Simulation summary

[PBEsol+D3] SnZnO₂ [P4mm, no. 99] (remark: doubtful): orientationally averaged effective hole mass (harmonic average) = 0.956 m_e
[PBEsol] Zn₂LiO₃ [C2/c, no. 15] (remark: doubtful): electronic density of states near the Fermi level (within about 0.4 eV) = 0.581 states/eV per atom
[PBE] NbTaO₅ [Pm, no. 6] (remark: doubtful): orientationally averaged effective hole mass (harmonic average) = 2.242 m_e
[HSE06@PBE] PbSn₃O₄, free-standing 2D crystal, -0.8% in-plane uniaxial strain perpendicular to the shortest lattice vector (remark: doubtful): EA = 2.44 eV